Simulation summary

HSE06 run on rutile titanium(IV) oxide [P42/mnm], Ti-site Tc, charge -1, spin 1, about D2h symmetry, nucleus: Tc with 6 O at 2.00 to 2.05 Å, part of the defect and with the most spin (remark: transition-metal guests' couplings missed their lab check; the orbital term is left out, and may be large) finished: smallest-magnitude principal value of the ⁹⁹Tc hyperfine tensor = -264 MHz, intermediate-magnitude principal value of the ⁹⁹Tc hyperfine tensor = -437 MHz, principal value of A(⁹⁹Tc) largest in magnitude = -447 MHz, ⁹⁹Tc isotropic HFCC from core polarisation alone = -80.7 MHz